Simulation summary

W2Al, (11-20)-oriented film, approx. thickness: 13 Å, orientation: {110} (parent cubic basis), substitution: Pt for outermost Al by SG4 -> D(E) averaged from about 0.2 eV below to about 0.2 eV above E_F 0.736 states/eV per atom
CuGaAl (No. 129), (100) surface, film thickness 16.3 Å by hybrid DFT (HSE06) -> D(E) averaged from about 0.2 eV below to about 0.2 eV above E_F 0.288 states/eV per atom
BaAgF6 (No. 166), (11-20) surface, film thickness 3.8 Å by DFT (r2SCAN) -> D(E) averaged from about 0.2 eV below to about 0.2 eV above E_F 0.305 states/eV per atom
Ru4CoAl5 (No. 123) by N12 -> D(E) averaged from about 0.2 eV below to about 0.2 eV above E_F 0.740 states/eV per atom
AuIn8 (No. 139) by hybrid DFT (HSE06) -> D(E) averaged from about 0.2 eV below to about 0.2 eV above E_F 0.379 states/eV per atom
Ta2AuAl (No. 139) by vdW-DF3-opt1 -> D(E) averaged from about 0.2 eV below to about 0.2 eV above E_F 0.585 states/eV per atom, mean Fermi speed 4.603 10⁵ m/s
Sr2Au3Ag (No. 8), (010) surface, film thickness 4.7 Å by DFT (r2SCAN) -> D(E) averaged from about 0.2 eV below to about 0.2 eV above E_F 0.295 states/eV per atom
Fe3Co (No. 129), (100) surface, film thickness 8.4 Å by DFT (PBEsol) -> D(E) averaged from about 0.2 eV below to about 0.2 eV above E_F 1.045 states/eV per atom, spin polarisation near the Fermi level -47.67 %, max. atomic spin moment m_s 2.956 μB
EuHg (No. 221), (110) surface, film thickness 13.4 Å by DFT (r2SCAN) (remark: doubtful) -> D(E) averaged from about 0.2 eV below to about 0.2 eV above E_F 1.007 states/eV per atom
Ta2W3S10 (No. 8), atomically thin sheet, 1 monolayer by rVV10 -> D(E) averaged from about 0.2 eV below to about 0.2 eV above E_F 0.351 states/eV per atom
Ca4Mg (No. 114) by DFT (r2SCAN) -> D(E) averaged from about 0.2 eV below to about 0.2 eV above E_F 1.075 states/eV per atom
Sc2FeSi2 (No. 12) by DFT (PBEsol) -> D(E) averaged from about 0.2 eV below to about 0.2 eV above E_F 0.670 states/eV per atom
Rh5CuAl4 (No. 123) by HISS -> D(E) averaged from about 0.2 eV below to about 0.2 eV above E_F 0.181 states/eV per atom
PdZn3 (I4/mmm), (100) surface, 3.7 Å film by r2SCAN+SOC (remark: doubtful) -> D(E) averaged from about 0.2 eV below to about 0.2 eV above E_F 0.370 states/eV per atom
RhSn4 (I41/acd), (001) surface, 11.6 Å film by HISS -> D(E) averaged from about 0.2 eV below to about 0.2 eV above E_F 0.357 states/eV per atom
Ti5NbRu6 (Immm), (001) surface, 6.5 Å film by r2SCAN+SOC -> D(E) averaged from about 0.2 eV below to about 0.2 eV above E_F 0.707 states/eV per atom
D019 La3Al, (0001) surface, film thickness 13.4 Å by DFT (LDA) (remark: doubtful) -> D(E) averaged from about 0.2 eV below to about 0.2 eV above E_F 1.212 states/eV per atom
Nb2Cu, (001) film, about 9 Å thick, with V for the outermost Nb by v2-sregTM -> D(E) averaged from about 0.2 eV below to about 0.2 eV above E_F 0.985 states/eV per atom, spin polarisation near the Fermi level 9.06 %, max. atomic spin moment m_s 1.665 μB
InSbTe4 (No. 12), (010) surface, film thickness 8.6 Å by mBEEF -> D(E) averaged from about 0.2 eV below to about 0.2 eV above E_F 0.389 states/eV per atom
TaV2Fe3 (No. 123), (101) surface, film thickness 10.7 Å by DFT (PBEsol) -> D(E) averaged from about 0.2 eV below to about 0.2 eV above E_F 0.728 states/eV per atom
MgRh2Si (No. 63), (001) surface, film thickness 14.0 Å by WC -> D(E) averaged from about 0.2 eV below to about 0.2 eV above E_F 0.498 states/eV per atom
AgSnBi (No. 107) by WC -> D(E) averaged from about 0.2 eV below to about 0.2 eV above E_F 0.472 states/eV per atom
MgZr2Au3, (101)-oriented film, ~12 Å thick ({301} of the parent tetragonal lattice) by HISS -> D(E) averaged from about 0.2 eV below to about 0.2 eV above E_F 0.615 states/eV per atom
Sc6As2S (C2/m) by DFT (PBEsol) -> D(E) averaged from about 0.2 eV below to about 0.2 eV above E_F 1.014 states/eV per atom, isotropic shear modulus μ (Hill approximation) 52.35 GPa, Hill Young's modulus E_H 130.5 GPa, Poisson's ratio (Voigt–Reuss–Hill average) 0.246, aggregate compressional wave velocity V_P 6.056 km s⁻¹, transverse elastic wave velocity in the polycrystal 3.514 km s⁻¹